Computed values

W4Mo3 (I4/mmm) by r²SCAN → volume per atom 15.8 Å^3/atom
LiBH2 (Cm) by r²SCAN → volume per atom 7.7 Å^3/atom
Ba2Rh3PdSb4 (P-4m2) by r²SCAN → volume per atom 23.5 Å^3/atom
La4Ir2Cu (C2/m, no. 12) by r²SCAN → volume per atom 29.0 Å^3/atom